First-principles data

At the r²SCAN level, an O vacancy (charge +1; the missing O was bonded to 3 In; nearest metals In at 1.9 Å, In at 2.0 Å, In at 2.6 Å, Ga at 2.9 Å and In at 3.1 Å) in amorphous InGaZnO4 of low density (5.53 g/cm³) (remark: not checked against measurements; a learned potential made the glass; this form is never the stable one in HSE06) shows a square root of the second central moment of the full EPR spectrum due to In, Ga and H hyperfine interactions of 280.7 mT, a second-moment width √M2 of the full In, Ga and H ESR hyperfine envelope omitting the nucleus with the largest share of M2 of 145.8 mT and a spin participation ratio (as a fraction of a cell of about 170 atoms) of 0.055. According to HSE06 on r2SCAN geometries, an O vacancy holding one H (charge 0; as H on metal; the missing O was bonded to 1 Ga and 2 Zn; nearest metals Zn at 1.5 Å, Zn at 2.1 Å, Ga at 2.7 Å, Ga at 3.0 Å and Ga at 3.4 Å) in a-GaZnO (Ga:Zn = 1:1) (remark: not checked against measurements; a learned potential made the glass; this form is never the stable one in HSE06) has a square root of the second central moment of the full EPR spectrum due to In, Ga and H hyperfine interactions of 70.5 mT, a second-moment width √M2 of the full In, Ga and H ESR hyperfine envelope omitting the nucleus with the largest share of M2 of 2.8 mT and a spin participation ratio (as a fraction of a cell of about 160 atoms) of 0.037. At the r²SCAN level, an O vacancy holding one H (charge 0; with one electron trapped on metals) in a-InZnO (In:Zn = 1:2) (remark: not checked against measurements; a learned potential made the glass; such forms are almost never the stable ones; most sites may ionize in a larger cell) shows a mean overall electron spin resonance rms line width due to In, Ga and H hyperfine structure across 5 sites of 239.2 mT, a minimum standard deviation of the full EPR spectrum due to In, Ga and H hyperfine coupling among 5 sites of 6.8 mT, a second-moment width √M2 of the whole EPR spectrum from In, Ga and H hyperfine couplings (highest of 5 sites) of 548.3 mT and a spread in overall ESR rms width from combined In, Ga and H hfs (1σ over 5 sites) of 198.4 mT. At the r²SCAN level, an O vacancy holding one H (charge 0; as H on metal; the missing O was bonded to 3 Ga; nearest metals Ga at 1.6 Å, Ga at 2.0 Å, Ga at 2.1 Å, Ga at 3.3 Å and Ga at 3.4 Å) in am-Ga₂O₃ (remark: not checked against measurements; a learned potential made the glass; this form is never the stable one in HSE06) shows a square root of the second central moment of the full EPR spectrum due to In, Ga and H hyperfine interactions of 83.2 mT, a second-moment width √M2 of the full In, Ga and H ESR hyperfine envelope omitting the nucleus with the largest share of M2 of 40.2 mT and a spin participation ratio (as a fraction of a cell of about 180 atoms) of 0.048.